Computed values

- amorphous phase of In-Ga-Zn-O with 1:4:1 cation stoichiometry, Ga atom (bonded to 4 O; 3.74 Å from the defect) at an O vacancy (charge +2; the missing O was bonded to 2 Ga and 1 Zn; nearest metals Zn at 2.0 Å, Ga at 2.3 Å, Ga at 2.6 Å, In at 3.0 Å and Ga at 3.7 Å): HSE06 on r²SCAN geometries (remark: such values missed their lab check; a learned potential made the glass; includes a lasting rearrangement of the glass) nuclear quadrupole coupling constant C_Q of ⁷¹Ga 27.8 MHz
- reaction Ni(tmeda)(C2H5)Cl* → Ni(tmeda)(C2H4)Cl* + H* on Ni(111), tmeda: tetramethylethylenediamine: harmonic transition-state theory on rev-vdW-DF2 (remark: this method missed its lab check on barriers) 200 °C forward rate constant, log10(k/s⁻¹) 8.1, 300 °C forward rate constant, log10(k/s⁻¹) 8.9, 400 °C forward rate constant, log10(k/s⁻¹) 9.5, log10 of the reverse rate constant in s⁻¹ at 300 °C, per site at unit coverages 5.0
- wurtzite AlN (P63mc), Y on Al's site, charge +1, spin 1/2, about Cs symmetry, nucleus: Al with 4 N at 1.87 to 1.90 Å, 4.53 Å from the atom with the most spin, mean of 2 alike: r²SCAN on HSE06 geometries aluminum-27 nuclear quadrupole coupling eQV_zz/h -2.60 MHz, atomic spin population (Voronoi partitioning) 0.005 electrons
- the reaction CH3CH(CH3)OH* → CH3CH(CH3)O* + H* on Rh(111) precovered with 1.9 acac per nm², 1.57 nm² cell, acac: acetylacetonate: optB88-vdW//rev-vdW-DF2 (remark: the same calculation in rev-vdW-DF2 missed its lab check on clean surfaces' barriers; the barrier may be too high, as the path starts above the reactants' lowest state; the clean surface's cell may differ in width) ETS(covered) − ETS(clean), both relative to the gas phase -0.02 eV
- β-Si3N4(0001) precovered with 6.0 F nm⁻² and 6.0 NH nm⁻², with a further 4.0 HF nm⁻² adsorbed, removal of one surface atom as SiF4(g), surface area of 1.50 nm² per cell: RPBE//r²SCAN+rVV10 (remark: not checked against measurements; a rebuilt layer, which a real surface needn't reach; an upper bound) energy of removal at the most favourable site found, using surface ligands where any are needed 2.40 eV
- gas-phase formation of Al(C2H5)3 and Zn(C2H5)Cl from Al(C2H5)2Cl and Zn(C2H5)2 via ligand exchange: ωB97M-V//ωB97X-D3(BJ) (remark: not checked against measurements) enthalpy of reaction at 298 K 12.5 kJ/mol, free enthalpy of reaction ΔrG at 100 °C and 1 bar 15.2 kJ/mol, free enthalpy of reaction ΔrG at 200 °C and 1 bar 16.0 kJ/mol, free enthalpy of reaction ΔrG at 300 °C and 1 bar 16.9 kJ/mol, free enthalpy of reaction ΔrG at 400 °C and 1 bar 17.7 kJ/mol
- *Ru(CO)5 + *O → *Ru(CO)4 + *CO2 on Ru(0001): rev-vdW-DF2 (remark: this method puts whole depositions too far uphill; a ligand is bound by another atom than usual) reaction energy for separately adsorbed reactants and products 1.17 eV
- rutile SnO2 (P42/mnm), Cd on Sn's site, charge 0, spin 1, about D2h symmetry, nucleus: Sn with 6 O at 2.04 to 2.07 Å, 2.04 Å from the atom with the most spin, mean of 2 alike: DD-PBE0 on HSE06 geometries (remark: the isotropic part lacks core polarization) isotropic component of the tin-119 hyperfine tensor 156 MHz, axial component b of the tin-119 hyperfine tensor (A∥ = A_iso + 2b) 0.61 MHz
- the reaction Hf(CH3NCH2)* → Hf* + CH3NCH2* on Si-terminated HfSi(210) (axes b < c < a): rev-vdW-DF2 (remark: this method puts whole depositions too far uphill) reaction energy for separately adsorbed reactants and products 1.04 eV
- orthorhombic-phase Hf0.5Zr0.5O2 layer contacted on both sides by W(001), with oxygen added at 6.0 atoms nm⁻², O atom (bonded to 2 Zr at 2.06 to 2.49 Å and 2 Hf at 2.16 to 2.23 Å; 2.3 Å from the defect's centre; 4.3 Å into the orthorhombic Hf0.5Zr0.5O2 from the electrode's outer plane that the polarization points towards) at an O vacancy (2.1 Å into the orthorhombic Hf0.5Zr0.5O2 from the electrode's outer plane that the polarization points towards) in a stack: PBEsol ΔSCF on r²SCAN geometries (remark: atoms' shifts narrowly missed their lab check; one small model of the interface; the stack has a lower, rebuilt form; the shift's zero is unsure by a few tenths of an eV) O 1s core-level shift from the average 3–5.5 Å-from-metal line of undefected orthorhombic Hf0.5Zr0.5O2 0.46 eV, initial-state part of the O 1s shift (relative to the mean line 3 to 5.5 Å from the metal in the orthorhombic Hf0.5Zr0.5O2 without the defect) 0.54 eV, final-state (screening) part of the O 1s shift (relative to the mean line 3 to 5.5 Å from the metal in the orthorhombic Hf0.5Zr0.5O2 without the defect) -0.08 eV
- 2H-WS2 (P63/mmc), Ta_W-V_W associate, 2H polytype, at the measured lattice, charge -1, atom: S with 1 W at 2.37 Å and 1 Ta at 2.40 Å, 2.4 Å from the defect: HSE06 ΔSCF on r²SCAN geometries (remark: such values missed their lab check, which had only other elements) S 2p core-level shift relative to the perfect crystal -1.91 eV
- amorphous Ga-Zn oxide (Ga:Zn = 1:1), Ga atom (neighbours O at 1.79, 1.83, 1.86 and 1.86 Å; nearest metal Ga at 3.11 Å), defect-free, quenched sample 6: HSE06 ΔSCF on r²SCAN geometries (remark: not checked against measurements; a learned potential made the glass) Ga 2p core-level shift (CLS) from the mean Ga binding energy in the pristine film -0.21 eV